Simulation summary

## lonsdaleite (C) [P63/mmc], (0001)-oriented surface, H-terminated 8.3 Å slab
PBE+D3(BJ) results
CBM depth below vacuum: 0.90 eV

## GaAlO3 [R-3], (11-20) surface, 4.9 Å film
HSE06@PBE results
CBM depth below vacuum: 4.49 eV